{"formula": "NbW", "sg": "#227", "xc": "GGA-PBEsol", "remark": "doubtful: differences from other cells or methods may come from unequal k-meshes, smearings or other settings; without LO-TO splitting", "highest optical phonon frequency at Γ [1/cm]": 254}
{"formula": "Ca2Pd3", "sg": "#71", "xc": "GGA-PBEsol", "mean atomic volume [Å^3/atom]": 20.5}
{"formula": "Y3RuAl3Sn2", "sg": "P-62m", "xc": "MACE-MPA-0 (machine-learned potential)", "VRH shear modulus G [GPa]": 46.19, "aggregate Young's modulus Y (VRH) [GPa]": 115.2, "C11 [GPa]": 112.3, "C12 [GPa]": 47.30, "C13 [GPa]": 53.92, "C33 [GPa]": 157.8}
{"formula": "NbMo2In9", "sg": "#69", "xc": "r2SCAN meta-GGA", "theoretical density [g cm⁻³]": 8.964, "avg. NN distance r_NN [Å]": 2.941, "lattice constant a [Å]": 5.911, "unit-cell parameter b [Å]": 9.303, "c-axis lattice parameter [Å]": 17.76, "average distance d_avg from Mo to the 12 nearest atoms [Å]": 3.066}
{"formula": "Mg3Hf2TiZr3Pd3", "sg": "Cmm2", "xc": "r2SCAN meta-GGA", "theoretical density [g cm⁻³]": 7.602, "avg. NN distance r_NN [Å]": 2.821, "lattice constant a [Å]": 4.578, "unit-cell parameter b [Å]": 13.74, "c-axis lattice parameter [Å]": 7.438, "average distance d_avg from Hf to the 13 nearest atoms [Å]": 3.037}
{"formula": "A15 Cr3Si", "xc": "DFT-LDA", "density of states within about 0.2 eV of the Fermi energy [states/eV per atom]": 0.647}
{"formula": "Ga3PAsSb", "sg": "Imm2", "xc": "DFT-LDA", "mean atomic volume [Å^3/atom]": 23.2}
{"formula": "Mg3Zn4S5Se2", "sg": "R3m", "xc": "r2SCAN meta-GGA", "lowest zone-center optical phonon frequency (negative if imaginary) [1/cm]": 30.68, "mean κ_lat (T = 300 K) [W m-1 K-1]": 11.34, "basal-plane (⊥ c) lattice thermal conductivity at T = 300 K [W m-1 K-1]": 12.92, "κ_L along the c axis at 300 K [W m-1 K-1]": 8.168, "isotropic average of the lattice thermal conductivity tensor at 300 K in the absence of isotopic disorder [W m-1 K-1]": 11.88}
{"formula": "NbNi6Sn", "sg": "#123", "xc": "r2SCAN meta-GGA", "theoretical density [g cm⁻³]": 9.509, "avg. NN distance r_NN [Å]": 2.558, "lattice constant a [Å]": 3.670, "c-axis lattice parameter [Å]": 7.311, "mean Nb-site bond distance (CN = 12) [Å]": 2.562}
{"formula": "SrLi2SiTe4", "sg": "I222", "xc": "r2SCAN meta-GGA", "remark": "without LO-TO splitting", "highest optical phonon frequency at Γ [1/cm]": 356}
{"formula": "ordered Mg0.6Zn0.4S", "sg": "#160", "xc": "HSE12", "theoretical band gap E_g [eV]": 4.02}
{"formula": "K2Na2TiTe4", "sg": "#21", "case": "(100) biaxial strain, ε = -1%", "xc": "HSE06 hybrid DFT", "remark": "without LO-TO splitting", "highest optical phonon frequency at Γ [1/cm]": 292}
{"formula": "GaP", "sg": "#136", "xc": "r2SCAN meta-GGA", "theoretical density [g cm⁻³]": 3.919, "avg. NN distance r_NN [Å]": 2.341, "lattice constant a [Å]": 6.652, "c-axis lattice parameter [Å]": 3.857, "shortest Ga–X distance (X any atom) [Å]": 2.341, "lab value": "GaP (zinc blende, F-43m): density 4.1 g/cm³ (direct measurement)"}
{"formula": "Rh6Al2B", "sg": "Fm-3m", "xc": "r2SCAN meta-GGA", "E_f [eV/atom]": -0.56}
{"formula": "TaMoVCrC2", "sg": "#99", "xc": "r2SCAN meta-GGA", "mean atomic volume [Å^3/atom]": 11.4}
{"formula": "TaTiCN", "sg": "P-6m2", "xc": "GGA-PBEsol", "remark": "without LO-TO splitting", "highest optical phonon frequency at Γ [1/cm]": 680}
{"formula": "ordered Zn0.25Cd0.75Te", "sg": "#160", "xc": "DFT-LDA", "mean atomic volume [Å^3/atom]": 32.0}
{"formula": "Ag2CaSnCl6", "sg": "R3", "xc": "WC", "theoretical band gap E_g [eV]": 3.00}
{"formula": "MgTiF6", "sg": "#225", "case": "in the MgZrF6 lattice", "xc": "GGA-PBEsol", "remark": "without LO-TO splitting", "highest optical phonon frequency at Γ [1/cm]": 585}
{"formula": "VMoN2", "sg": "#149", "xc": "PET-OMat-S (machine-learned potential)", "lowest zone-center optical phonon frequency (negative if imaginary) [1/cm]": 162.9}
{"formula": "Zr5Ru3", "sg": "#123", "xc": "GGA-PBEsol", "lowest zone-center optical phonon frequency (negative if imaginary) [1/cm]": 63.09}
{"formula": "Ag2ZnF4", "sg": "#82", "xc": "r2SCAN meta-GGA", "mean atomic volume [Å^3/atom]": 20.4}
{"formula": "Na3GaP2O8", "sg": "#12", "case": "in the Na3InP2O8 lattice", "xc": "M08-SO", "theoretical band gap E_g [eV]": 8.65}
{"formula": "SnSi5", "sg": "I-4m2", "case": "at 1.5 GPa", "xc": "r2SCAN meta-GGA", "remark": "without LO-TO splitting", "highest optical phonon frequency at Γ [1/cm]": 493}